Calculated properties

Calculations on a ferroelectric o-phase (Pca21) HfO2 (001) layer between two grounded Ti-terminated TiN (111) contacts (8 cation planes thick, rock-salt TiN strained to fit the film, abrupt single-domain model, polarization counted from cubic fluorite, with 1 O removed for each outermost cation at its top interface, polarized toward the top interface) with r2SCAN+rVV10 (remark: not checked against measurements; an energy is sensitive to spin; includes any change in the interface's reconstruction) yield an energy of the oxygen-poor interface relative to the stoichiometric one (uncorrected, chemical potential set by O2 at 0 K) of 5.68 eV per O removed.

With PBEsol on r2SCAN+rVV10 geometries, we obtain for a ferroelectric o-phase (Pca21) Hf0.5Zr0.5O2 (001) layer between two grounded O-terminated RuO2 (100) contacts (8 cation planes thick, ordered alloy, rutile RuO2 strained to fit the film, abrupt single-domain model, polarization counted from cubic fluorite, with 1/2 O removed for each outermost cation at its top interface, polarized away from the top interface) (remark: not checked against measurements; an energy is sensitive to spin; the reference film became distorted at an interface; includes any change in the interface's reconstruction) an energy of the oxygen-poor interface relative to the stoichiometric one (uncorrected, chemical potential set by O2 at 0 K) of 2.30 eV per O removed.

Calculations on a Pca2_1 Hf0.5Zr0.5O2(001) ferroelectric capacitor with RuAl(110) top and bottom electrodes in short circuit (8 cation planes thick, ordered alloy, CsCl-type RuAl strained to fit the film, abrupt single-domain model, polarization counted from cubic fluorite, with 1 O removed for each outermost cation at its top interface, polarized toward the top interface) with PBEsol with a finer k-mesh on r2SCAN+rVV10 geometries (remark: not checked against measurements; includes any change in the interface's reconstruction) yield an energy of the oxygen-poor interface relative to the stoichiometric one (uncorrected, chemical potential set by O2 at 0 K) of 3.95 eV per O removed.

Calculations on a shorted capacitor of polar (Pca21) Hf0.5Zr0.5O2 (001) between O-ended IrO2(100) electrodes (8 cation planes thick, ordered alloy, rutile IrO2 strained to fit the film, abrupt single-domain model, polarization counted from cubic fluorite, with 1/2 O removed for each outermost cation at its top interface, polarized toward the top interface) with LDA on r2SCAN+rVV10 geometries (remark: not checked against measurements; an electrode reconstructed; the film became distorted at an interface; the reference film became distorted at an interface; includes any change in the interface's reconstruction) yield an energy of the oxygen-poor interface relative to the stoichiometric one (uncorrected, chemical potential set by O2 at 0 K) of 3.39 eV per O removed.